[r2SCAN+rVV10] tetragonal Sr₂Eu₂P₂O [I4/mmm]: 4d-projected local density of states at the Fermi level per eV per strontium atom = 0.053, 5d-projected local density of states at the Fermi level per eV per europium atom = 0.036, 4f-projected local density of states at the Fermi level per eV per europium atom = 0.17, 3p-projected local density of states at the Fermi level per eV per phosphorus atom = 0.009, 2p-projected local density of states at the Fermi level per eV per oxygen atom = 0.020
[r2SCAN+rVV10] rhombohedral La₈PtSe₄S₃ [R3̄m]: 5d-projected local density of states at the Fermi level per eV per lanthanum atom = 0.75, 4f-projected local density of states at the Fermi level per eV per lanthanum atom = 0.13, 5d-projected local density of states at the Fermi level per eV per platinum atom = 0.12, 4p-projected local density of states at the Fermi level per eV per selenium atom = 0.060, 3p-projected local density of states at the Fermi level per eV per sulfur atom = 0.042
[DFT-r2SCAN] La2GeS5 [Pbam]: 5d-projected local density of states at the Fermi level per eV per lanthanum atom = 0.003, 4f-projected local density of states at the Fermi level per eV per lanthanum atom = 0.005, 4s-projected local density of states at the Fermi level per eV per germanium atom = 0.013, 4p-projected local density of states at the Fermi level per eV per germanium atom = 0.010, 3p-projected local density of states at the Fermi level per eV per sulfur atom = 0.059
[DFT-r2SCAN] tetragonal Zr₂AgIn [I4/mmm]: 4d-projected local density of states at the Fermi level per eV per zirconium atom = 0.98, 4d-projected local density of states at the Fermi level per eV per silver atom = 0.089, 5s-projected local density of states at the Fermi level per eV per indium atom = 0.006, 5p-projected local density of states at the Fermi level per eV per indium atom = 0.27